First-principles data

Formula, Space group, Case, Theory, Remark, Result
hydrogenated amorphous silicon (a-Si:H) containing 10% hydrogen (H12Si108 supercell), -, "reaction Si-H + NH3 → Si-NH2 + H2 of one molecule with one Si-H bond, at a 1.5 Å bond chosen as representative, where the Si under attack has one H neighbor at 1.50 Å and three Si at 2.35, 2.36 and 2.36 Å, and the leaving H is bound to 1 Si", r²SCAN+rVV10, "barely checked against measurements; a learned potential made the glass; some cells of the glass have a lower form; probably about 0.2 eV too low, to judge by coupled cluster on molecules; the highest of 2 saddles", transition state energy ETS (referenced to the free gas and pristine glass) 1.56 eV
"S-covered TiN(100) at a coverage of 16.8 S atoms/nm², starting from the clean surface", -, "reaction 1/2 S2(g) → S(surface), in-plane supercell area: 0.71 nm2", rev-vdW-DF2//r²SCAN+rVV10, "not checked against measurements; a rebuilt layer, which a real surface needn't reach; the slab may be too thin", "cumulative average reaction energy up to this coverage, starting from zero -0.79 eV; coverage-averaged reaction energy, 11.2 nm⁻² → this coverage -0.25 eV"
gaseous Mg(OAc)2, -, name: bis(acetato)magnesium, binary-encounter-Bethe (BEB) theory on Hartree-Fock orbitals with an ωB97M-V threshold, not checked against measurements, total electron-impact ionization cross section at 12 eV 0.126 Å²; total electron-impact ionization cross section at 15 eV 0.949 Å²
"FeF3(01-12), fivefold site", -, "reaction Fe(CH3)2* + F* → Fe vacancy + FeF(CH3)2(g) at a top Fe atom (originally bonded to 5 F), in-plane supercell area: 1.33 nm2", r²SCAN+rVV10, not checked against measurements; a state may be metastable; its electronic state is in doubt, E_des(etch product) 3.90 eV
O vacancy with added F near the interface of SiO2 on the polar faces of 4H-SiC, -, "3.1 Å into the a-SiO2 from interface 1, (0001) Si face of 4H-SiC in contact with SiO2", HISS, one site in one model; not checked against measurements, "energy required to remove the F atom to a free neutral atom at fixed defect charge +1 7.00 eV; energy required to remove the F atom to a free neutral atom at fixed defect charge 0 4.54 eV; fluorine binding energy referenced to the isolated atom (εF = E_VBM of 4H-SiC, positive if favorable) 5.53 eV; F binding energy Eb (free-atom reference, positive if bound, EF at 4H-SiC midgap) 5.69 eV; binding energy relative to an isolated F atom with the Fermi level at the conduction band minimum of 4H-SiC (positive = bound) 4.68 eV"
"(Sc, P) co-doped monoclinic HfO2 (P21/c) with 6.25% Sc and 6.25% P on the cation sites", -, "zero pressure, one Hf28Sc2P2O64 SQS", r²SCAN, not checked against measurements, energy relative to the polar o-phase (Pca2_1) -76.4 meV per formula unit
zirconium (Zr), P6_3/mmc, "carbon interstitial, minimum-energy position, 6 Zr around C, diamond as the C source", r²SCAN, this method missed its lab check on heats of solution, heat of solution without zero-point correction -1.98 eV
hydroxylated (111) surface of bixbyite-type Y2O3 with a bridging OH coverage of 3.1 nm⁻², -, "C atom (in C6H18N3Ti; bonded to 3 H and N; one of 6 alike) of the adsorbed product of the step O-H* + Ti(NMe2)4 → O-Ti(NMe2)3* + HNMe2, adsorbate coverage of 0.52 per nm²", r²SCAN+rVV10, the product may have lower forms, minimum C–H bond length 1.09 angstrom; maximum C–H bond length 1.10 angstrom; bonded C–N distance 1.47 angstrom; z − z(top heavy atom of the adsorbate-free surface) 1.6 angstrom
otherwise uncovered (110) surface of InAs, -, "reaction PH3(g) + CH3* → PH2* + CH4(g) (exchange with a surface group; the molecule's H atom bonds to the surface group's C atom, and the rest of the molecule stays on the surface) at a surface In atom, with an H-terminated As neighbour, 1.57 nm² supercell", r²SCAN+rVV10, -, net charge of the reacting In atom from Bader analysis of the transition state 0.94 e; net charge of the reacting C atom from Bader analysis of the transition state -0.42 e; net charge of the reacting P atom from Bader analysis of the transition state 0.82 e; net charge of the reacting H atom from Bader analysis of the transition state 0.18 e
wurtzite aluminum nitride, P6_3mc, "substitutional iridium on the aluminum site, total magnetization (μB): 1 for q = -3, 0 for q = -4", HISS, an unsure charge correction; this method missed its lab check, (3-/4-) level relative to the valence band maximum 6.27 eV; (3-/4-) level's depth below the conduction band minimum 0.35 eV
gas-phase dissociative ionization e⁻ + V(NtBu)Br3 → VBr3⁺ + NtBu + 2 e⁻, -, -, PBE0-D3(BJ)//ωB97X-D3(BJ), not checked against measurements; the double hybrid and the other functionals disagree, 0 K thermochemical threshold energy 12.61 eV
monoclinic hafnium oxide, -, "complex formed by substitutional aluminum on the hafnium site and substitutional tungsten on the hafnium site, charge -1, spin 1, about C1 symmetry, nucleus: Al with 6 O at 1.85 to 2.12 Å, part of the defect, 3.35 Å from the atom with the most spin", r²SCAN on HSE06 geometries, the isotropic part lacks core polarization, isotropic hyperfine parameter a for ²⁷Al 20.4 MHz; ²⁷Al anisotropic hyperfine constant b (A∥ = a + 2b) 0.91 MHz
amorphous In-Ga-Zn oxide (In:Ga:Zn = 2:3:1), -, "O atom (bonded to 3 In and 1 Zn; 3.23 Å from the defect) at an O vacancy (charge +2; the missing O was bonded to 1 In and 2 Ga; nearest metals Ga at 1.9 Å, In at 2.0 Å, Ga at 2.2 Å, In at 2.9 Å and Ga at 3.6 Å)", r²SCAN, "not checked against measurements; a learned potential made the glass; includes a lasting rearrangement of the glass; without the cell's charged background, about 0.2 eV higher per unit of positive charge; with the core hole its sign may differ", "O 1s XPS binding energy shift (initial-state approximation) referenced to the mean of all O sites in the defect-free film -0.32 eV; O 1s BE shift (initial state only, same atom, defective minus pristine) -0.03 eV"
"HNEt2 adsorbed on Si(111), with one H on each top Si atom", -, "undissociated, 0.87 molecules/nm²", r²SCAN+rVV10, -, "slab deformation energy 0.00 eV; distortion energy of the adsorbate, E_dist,ads 0.00 eV; interaction energy between the distorted adsorbate and distorted surface -0.32 eV; nonlocal dispersion component of E_ads -0.24 eV"
α-cristobalite SiO2(101) with 4.9 single silanols per nm², -, "O atom (in H3O2Si; bonded to H and O; accepting an H bond from O, donating an H bond to O) of the adsorbed product of the step O-SiH3* + H2O2 → O-SiH2(OOH)* + H2 (earlier: SiH3(NiPr2) binds at O-H and loses NiPr2 as HNiPr2), coverage 0.61 per nm²", HSE06 ΔSCF on r²SCAN+rVV10 geometries, "not checked against measurements; the product may have lower forms; less sure, as electrons probably drifted into a level that the hole pulls down", O 1s core-level shift (CLS) referenced to the O with H and O as bonded neighbors in isolated gas-phase H2O2 -1.29 eV
a-InGaZnO (In:Ga:Zn = 3:1:2), -, "In atom (bonded to 5 O; 3.59 Å from the defect) at an O vacancy with one H 2.1 Å away (charge -1; as H on metal; the missing O was bonded to 3 In; the metals nearest to the vacant site are In at 1.8 Å, In at 2.1 Å, In at 2.5 Å, In at 3.7 Å and In at 3.7 Å)", r²SCAN, "such values missed their lab check, which had only other elements; a learned potential made the glass; the structure isn't a minimum in HSE06; it may ionize in a larger cell; metals trap two of the electrons, and in HSE06 such forms are almost never as stable as charge +1; the sign means little, as η is near 1", ¹¹⁵In nuclear quadrupole coupling constant (C_Q) 183 MHz; quadrupole asymmetry parameter η 0.94